Computed values

Task: estimate the revTPSS result for cubic PtAg₃ (Pm3̄m) (remark: doubtful: it includes the strain energy of another functional's geometry).
Answer: enthalpy of formation 0.01 eV/atom

Task: estimate the DFT (LDA) result for trigonal ScLu₂Mg₃ (P3̄m1).
Answer: enthalpy of formation -0.01 eV/atom